Computed values

Q: What does r²SCAN give for TbAl (Pbcm)?
A: The unscreened Drude plasma energy is 2.21 eV, the lowest of the three principal unscreened plasma energies is 1.52 eV, the energy of the lowest-lying plasmon is 13.79 eV, the −ε′/ε″ (633 nm) is 0.13, the fraction of incident sunlight absorbed by an opaque specimen is 42 % and the visible light transmittance of a 10 nm film is 25 %.